Calculated properties

[PBEsol] La2CdZnP2O2 (P-4m2): C13 = 46.91 GPa, C33 = 99.34 GPa, C44 = 29.20 GPa, Hill-averaged Poisson ratio = 0.280, aggregate compressional wave velocity VP = 4.593 km s⁻¹, transverse elastic wave velocity in the polycrystal = 2.539 km s⁻¹
[PBEsol] SrSi4O9 (P-6c2, No. 188): C13 = 96.34 GPa, C33 = 311.8 GPa, C44 = 66.02 GPa, Hill-averaged Poisson ratio = 0.277, aggregate compressional wave velocity VP = 8.309 km s⁻¹, transverse elastic wave velocity in the polycrystal = 4.617 km s⁻¹
[r2SCAN] Ta2CrGe3C6 (P3m1): C13 = 91.87 GPa, C33 = 343.4 GPa, C44 = 60.19 GPa, maximum atom-resolved spin moment = 2.126 μB, Hill-averaged Poisson ratio = 0.279, aggregate compressional wave velocity VP = 6.313 km s⁻¹
[HSE06] Sc2TiIn (P4/mmm): C13 = 72.53 GPa, C33 = 92.96 GPa, C44 = 89.17 GPa, Hill-averaged Poisson ratio = 0.275, aggregate compressional wave velocity VP = 5.256 km s⁻¹, transverse elastic wave velocity in the polycrystal = 2.930 km s⁻¹